DFT results

At the r²SCAN level, tetragonal Ni₂BaP₂ in I4/mmm, no. 139 (element: Ni) shows an average screening contribution to the Ni 2p3/2 shift of -0.21 eV.
According to r²SCAN+rVV10, monoclinic WNb₂Se₄Br₂ in Cm, no. 8 has a calculated E_g of 0.9 eV.
At the r²SCAN+rVV10 level, vacancy-ordered double perovskite SnK₂Cl₆ in Fm3̄m, no. 225 shows a magnetic moment of 0.0 μB/atom.
At the r²SCAN+rVV10 level, monoclinic PdP₄S₅ in Cm, no. 8 (remark: without LO-TO splitting) shows a highest-frequency Γ mode without LO–TO splitting of 497 1/cm.
According to r²SCAN, Ta5Mo2Re in P4mm has an atomic volume of 17 Å3/atom.
According to r²SCAN, for the best-conducting or the mean polarisation, Cs2Ag3Cl in P-3m1 (wavelength: 633, thickness: 10) has a ħω_p of the lowest plasmon (most conductive polarisation or polarisation average) of 2.91 eV and a ħω at interband Im ε = 1 (best-conducting or mean polarization) of 0.49 eV.
According to PBEsol, AuCu3-type Pt₃Y has a magnetic moment of 0.0 μB/atom.
According to r²SCAN+rVV10, monoclinic SnGaSr₂N in P2₁/m, no. 11 has a magnetic moment of 0.0 μB/atom.
At the r²SCAN level, hexagonal ZnLiAs in P6₃mc, no. 186 shows an enthalpy of formation of -0.6 eV atom⁻¹.
According to PBEsol, tetragonal ThInTe in P4/nmm, no. 129 has a crystal density of 9.24 g/cm^3 and a Fermi-level density of states of 0.52 per eV per atom.
According to r²SCAN, cubic InLi₂Si in F4̄3m, no. 216 has a magnetic moment of 0.0 μB/atom.
According to r²SCAN, K2HCl in P4/mmm (temperature: 600, doping: 21) has a calculated E_g with SOC (negative values indicate band overlap) of 4.16 eV.